Calculated properties

| crystal | space group | case | theory | DOS within ~0.2 eV of EF [states/eV per atom] | Fermi velocity averaged over the Fermi surface [10⁵ m/s] |
|---|---|---|---|---|---|
| RuB | P-6m2 | at 6 GPa | rSCAN | 0.261 | 7.029 |